Computed values

1. the gas-phase reaction RhCp(CO)(PF3) → RhCp(PF3) + CO: ωB97M(2)//PBE0-D3(BJ) (remark: not checked against measurements; a ground state's spin is unsure) bond strength as the dissociation enthalpy at T = 298 K 244.9 kJ/mol
2. an interstitial N2 molecule in amorphous Ga2O3, at a site beside a void where it rests at charge 0 as an N2 molecule, with N bonded to no metal, and N bonded to no metal, Fermi level at the conduction band minimum, against N2 gas: DD-PBE0 (remark: a learned potential made the glass; not checked against measurements; without dispersion; one site in one model) defect formation energy, q = 0 1.46 eV
3. cubic platinum (Pt) in Fm3̄m, suspended 0.46 nm diameter [110]-oriented nanowire, 3 atoms/cell, 300 K, I ∥ wire axis: r2SCAN on rescaled PBEsol geometries (remark: not checked against measurements; functionals differ widely on its moments; its moments gain little, and may vanish with more k-points; another spin state competes) ballistic conductance at E − EF = -0.2 eV 4.30 G₀, ballistic conductance at E − EF = -0.1 eV 4.20 G₀, ballistic conductance at E − EF = +0.1 eV 4.08 G₀, ballistic conductance at E − EF = +0.2 eV 4.29 G₀
4. Pd–Hg pair (neutral atoms, isolated), state: lowest found, energy reference: free atoms: scalar-relativistic ωB97M-V (remark: not checked against measurements) pair interaction energy at an interatomic distance of 0.9 Å 468.7 eV, pair interaction energy at an interatomic distance of 1 Å 298.0 eV, pair interaction energy at an interatomic distance of 1.1 Å 193.4 eV, pair interaction energy at an interatomic distance of 1.2 Å 127.2 eV, pair interaction energy at an interatomic distance of 1.3 Å 83.76 eV, pair interaction energy at an interatomic distance of 1.4 Å 55.12 eV
5. the reaction Al(CH3)I2* → AlI2* + CH3* on Mo(321): rev-vdW-DF2 (remark: this method missed its lab check; only an estimate, as no saddle converged; a reactant or product has no intact minimum) ETS − E(gas-phase reactant) -2.72 eV
6. InP in F-43m, Sn on P's site at the coherent twin boundary on (111), a rotation twin, charge -1, relative to its site in the bulk on the polar fault's lower-energy side: PBEsol on rescaled r2SCAN geometries (VASP) (remark: not checked against measurements; uncertain by about 0.005 eV from the potential step across the fault) relative energy of the site with local hexagonal stacking 1.3 Å from the fault midplane on the cation-face side 0.011 eV, E_site (cubic stacking, 2.1 Å from the fault midplane toward the anion face) 0.006 eV
7. tetragonal copper dialuminide (CuAl₂) in I4/mcm, Ar hopping between interstitial positions, Ar adjacent to 4 Al and 2 Cu at the highest saddle of the three-dimensional diffusion path, with host Al shifted out of lattice positions: r2SCAN meta-GGA shortest Ar-Al interatomic distance 2.32 Å, shortest Ar-Cu interatomic distance 2.50 Å, distance from Ar to the nearest ideal Al lattice site (vacant) 1.36 Å, jump length λ of the argon atom 2.45 Å
8. EI fragmentation of gaseous Mo(C₆H₆) to Mo⁺ (Mo(C₆H₆) + e⁻ → Mo⁺ + C₆H₆ + 2e⁻): ωB97M-V//ωB97X-D3(BJ) (remark: not checked against measurements) thermochemical threshold Eth(0 K) 8.09 eV
9. BF₃ + bare siloxane-terminated α-quartz SiO₂(0001) system, non-dissociative adsorption, θ = 0.70 nm⁻²: r2SCAN+rVV10 net Bader charge of the adsorbate -0.02 e, adsorption-induced vacuum level shift 0.10 eV
10. bare TiN(100), reaction SiMe3Cl → SiMe3* + Cl* (dissociative adsorption), 1.16 nm² cell: transition-state theory on rev-vdW-DF2//r2SCAN+rVV10 (remark: r2SCAN+rVV10 missed its lab check on barriers; its electronic state is in doubt) base-10 logarithm of the rate constant (s⁻¹) at 100 °C, with the adsorbed state as the initial state 1.1, base-10 logarithm of the rate constant (s⁻¹) at 200 °C, with the adsorbed state as the initial state 3.6, base-10 logarithm of the rate constant (s⁻¹) at 300 °C, with the adsorbed state as the initial state 5.2, base-10 logarithm of the rate constant (s⁻¹) at 400 °C, with the adsorbed state as the initial state 6.4
11. single Cr atom on freestanding 1H-WS₂ monolayer with one S vacancy in the top S layer: RPBE on r2SCAN+rVV10 geometries (remark: the same calculation in r2SCAN+rVV10 missed its lab check) binding energy at the most stable site, relative to the free atom (positive = bound) 2.08 eV, transition-state energy relative to the isolated atom, for passage through the sheet 2.21 eV, energy relative to an adatom on the pristine sheet at its deepest site -1.54 eV, transition-state energy for passing through the sheet, relative to an adatom on the pristine sheet 2.75 eV
12. B3 aluminum antimonide, C_Sb, -1 charge state, 1 × 10²⁰ defects per cm³, excluding phonon scattering by free carriers: HSE06 (partly with r2SCAN force constants) + T-matrix and Boltzmann transport (remark: the same calculation in r2SCAN missed its lab check on dopants that give free carriers; the defect's scattering is probably a little low) phonon heat conductivity at a temperature of 200 K 36.2 W m⁻¹ K⁻¹, phonon heat conductivity at a temperature of 400 K 21.2 W m⁻¹ K⁻¹, phonon heat conductivity at a temperature of 600 K 15.3 W m⁻¹ K⁻¹
13. gaseous SbH2(OMe)⁻, doublet, anion of: dihydrido(methoxo)antimony: ωB97X-D3(BJ) Sb partial atomic charge (Hirshfeld) -0.26 e, charge from Hirshfeld population analysis on each terminal H bound to the central Sb -0.10 e, total Hirshfeld charge of the OCH₃ ligand -0.54 e, Hirshfeld spin population on the Sb atom 0.78, spin population (Hirshfeld) of each terminal hydrogen attached to the central antimony 0.03, Hirshfeld spin density on the methoxy group 0.16
14. InGaZnO4 in P2/m, interstitial F, Ga and Zn ordered in rows, charge -1, Cs symmetry: r2SCAN meta-GGA length of the defect's F-Ga bond 1.965 Å, net μ_spin 0 μ_B
15. ZnEt2 adsorbed on bare monoclinic HfO2(-111), coverage 0.76 per nm², intact: ωB97M-V//r2SCAN+rVV10 (remark: not checked against measurements) adsorption energy, negative when adsorption is favourable -1.65 eV
16. freestanding (001)-oriented ZrO₂ thin film 6 cation layers thick, cut from the ferroelectric orthorhombic Pca2_1 phase, polar axis along c, under +1.5% biaxial strain, clean surfaces labeled by the as-cut polarization: LDA on r2SCAN+rVV10 geometries (remark: not checked against measurements; the film left that phase as it relaxed, and what it became depends on the search) (E_slab − N·E_bulk)/(2A), with E_bulk at the same strain as the slab 1.523 J m⁻², energy relative to the unstrained bulk monoclinic (P21/c) phase 522.9 meV per cation, E_vac at the face with positive polarisation charge referenced to E_vac at the face with negative polarisation charge -0.01 eV
17. AlTa₂C MAX phase, monocrystalline with (101̄0) top facet, current flow along [1̄21̄0], zero surface specularity: r2SCAN + a Boltzmann size-effect model (remark: not checked against measurements; its bulk resistivity comes from a calculation that missed its lab check) electrical resistivity at T = 295 K for a square cross-section interconnect line with 5 nm width 22.8 μΩ-cm, electrical resistivity at T = 295 K for a square cross-section interconnect line with 10 nm width 16.4 μΩ-cm, electrical resistivity at T = 295 K for a square cross-section interconnect line with 20 nm width 13.0 μΩ-cm
18. c-boron nitride, (Hᵢ–C_B) defect complex, energetically preferred configuration in each charge state: r2SCAN meta-GGA (remark: not checked against measurements) P_min (q = +1, EF at VBM), lowest principal value of the elastic dipole tensor Pij (P > 0 for expansion) 0.5 eV, middle principal elastic dipole moment at charge +1, Fermi level at VBM (sign convention: positive expands the crystal) 0.5 eV, highest principal component of the elastic dipole tensor, P_max (charge state +1, Fermi level at the valence band maximum, positive for expansion of the host) 30.5 eV
19. aqueous cleavage of the Sb-O bond of Sb(OH)2-OSb(OH)2 (a cluster model of the native oxide of a III-V compound of Sb) by HF, explicit solvation by 3 further H2O, 1 mol dm⁻³ etchant, by an associative mechanism: r2SCAN-D4/SMD//B3LYP-D4 (remark: this method missed its lab check) largest free energy barrier at 25 °C measured from the reactants or any preceding on- or off-pathway minimum 29.3 kJ/mol, log10 of the per-bond transition state theory rate in s⁻¹ at 25 °C in 1 M etchant 7.7
20. gas-phase ion-pair formation e⁻ + Co(MeCp) → Co⁺ + MeCp⁻ + e⁻: B2GP-PLYP-D3(BJ)//ωB97X-D3(BJ) (remark: not checked against measurements) thermochemical threshold Eth(0 K) 8.61 eV
21. C2H2 adsorbed on Rh(211): optB88-vdW//rev-vdW-DF2 (remark: the same calculation in rev-vdW-DF2 missed its lab check on binding energies) adsorption Gibbs free energy ΔG_ads(T, p) at T = 200 °C and p = 10 Pa, harmonic approximation -1.72 eV, adsorption Gibbs free energy ΔG_ads(T, p) at T = 300 °C and p = 10 Pa, harmonic approximation -1.47 eV, adsorption Gibbs free energy ΔG_ads(T, p) at T = 400 °C and p = 10 Pa, harmonic approximation -1.21 eV
22. Ru(0001), with a full layer of H in fcc hollows, band of the up-and-down vibration of H bonded to three Ru (16 modes per cell), computational cell 1.0 nm² in area: DFT (PBEsol) (remark: such values missed their lab check in r2SCAN+rVV10) intensity-weighted band center in the harmonic approximation 1190 cm⁻¹
23. gaseous SbOF3⁺, doublet, cation of: trifluorooxoantimony: ωB97X-D3(BJ) zero-point energy 0.234 eV, highest ν_harm 784 cm⁻¹
24. gaseous In(CH2Ph)Cl2, name: (benzyl)dichloroindium: ωB97M-V without VV10//ωB97X-D3(BJ) (remark: not checked against measurements) mean electronic polarisability at zero frequency 22.0 Å^3